First-principles data

LaFeSn3 (I4mm, tetragonal) was studied in r2SCAN, where its net magnetic moment μ equals 0.27 μB/atom. Within r2SCAN, Cu3Au-type TiZn3 is found to have a net magnetic moment μ of 0.00 μB/atom. La6PtAu2N (P2_1/c, monoclinic) was studied in r2SCAN, where its net magnetic moment μ equals 0.04 μB/atom. Within r2SCAN, Ti12MoSn3 (Pmmm) is found to have a net magnetic moment μ of 0.00 μB/atom. Within r2SCAN+rVV10, C13H11NNiO6 (P-1, triclinic) is found to have a net magnetic moment μ of 0.00 μB/atom. K4Ru2H7P4O18 (P2_1/c, monoclinic) was studied in r2SCAN, where its net magnetic moment μ equals 0.09 μB/atom. GdCuAs2 (P4/nmm) was studied in r2SCAN, where its net magnetic moment μ equals 0.00 μB/atom. Within r2SCAN+U, Ag3UI2Cl6 (C2/m, monoclinic) is found to have a net magnetic moment μ of 0.08 μB/atom. Within r2SCAN, La6TiGe2S14 (P3, trigonal) is found to have a net magnetic moment μ of 0.00 μB/atom. Ag3BiF7 (Cm, monoclinic) was studied in r2SCAN, where its net magnetic moment μ equals 0.00 μB/atom. Ca2RhIrO6 (C2/m) was studied in r2SCAN, where its net magnetic moment μ equals 0.20 μB/atom. V3Fe8Al (P3m1) was studied in r2SCAN, where its net magnetic moment μ equals 0.96 μB/atom. alpha-Th2Fe7 (P63/mmc) was studied in r2SCAN, where its net magnetic moment μ equals 1.71 μB/atom. In the lab, it shows a saturation moment per atom of 1.07 μB (Ce2Ni7 type, 0 K). Tl2MnTi2Se6 (C2/m, monoclinic) was studied in r2SCAN+rVV10, where its net magnetic moment μ equals 0.45 μB/atom. ordered Zr0.25Ti0.75Co (P4/mmm, tetragonal) was studied in r2SCAN, where its net magnetic moment μ equals 0.46 μB/atom. CsSrUBr6 (P-31c, trigonal) was studied in r2SCAN+U, where its net magnetic moment μ equals 0.33 μB/atom.